DFT results

At the harmonic transition-state theory on RPBE//rev-vdW-DF2 level, the reaction Rh(MeCp)(chd)* → Rh(chd)* + (MeCp)* on Rh(111) (chd: 1,3-cyclohexadiene) (remark: the path may rise further; only an estimate, as no saddle converged) shows a log10 of the reverse reaction rate per site in s⁻¹ at unit coverages and 300 °C of -5.7 and a log10 of the reactive sticking coefficient at 300 °C of -13.5. According to harmonic transition-state theory on optB88-vdW//rev-vdW-DF2, the decomposition of surface-bound SiHCl to surface-bound SiCl and hydrogen adatom on Mo(111) (remark: the same calculation in rev-vdW-DF2 missed its lab check on barriers; only an estimate, as no saddle converged; a reactant or product has no intact minimum) has a log10 of the reverse reaction rate per site in s⁻¹ at unit coverages and 300 °C of 5.7. According to harmonic transition-state theory on RPBE//rev-vdW-DF2, H2O* + Cl* → HCl* + OH* on the Mo/N-terminated β-Mo2N(001) surface has a log10 of the reverse reaction rate per site in s⁻¹ at unit coverages and 300 °C of 13.1. At the harmonic transition-state theory on RPBE//rev-vdW-DF2 level, SiH2Br2* dissociation to SiH2Br* + Br* over the hexagonal MoSi2(10-11) surface with Si termination (remark: the surface itself rearranges; the saddle is mainly another motion than the bond's breaking; further bonds break past the saddle) shows a log10 of the reverse reaction rate per site in s⁻¹ at unit coverages and 300 °C of 5.5.